bare TiN(100) surface versus an amorphous Al2O3 surface with 7.2 OH per nm², initial uptake of bis(cyclopentadienyl)dihydridomolybdenum after the inhibitor acetic acid (100 Pa; a full layer wherever it stays), precursor supplied at 10 Pa
functional: transition-state theory on r²SCAN+rVV10 (no better than guessing on published processes)
remark: this method missed its lab check on sticking probabilities; first steps on ideal surfaces, not a film's selectivity; one patch of a glass that a learned potential made; the limits are for a further step that takes 1 s or no time; the slab has a lower form; this approach missed its lab check on selectivity; uptake on Al2O3 is rough; uptake on TiN(100) is rough
lower limit of log10 of the uptake rate on TiN(100) over that on Al2O3 at 250 °C: -0.6
lower limit of log10 of the uptake rate on TiN(100) over that on Al2O3 at 350 °C: -1.9
upper-bound log10 uptake-rate ratio TiN(100)/Al2O3 at 250 °C: 1.2
upper-bound log10 uptake-rate ratio TiN(100)/Al2O3 at 350 °C: 1.8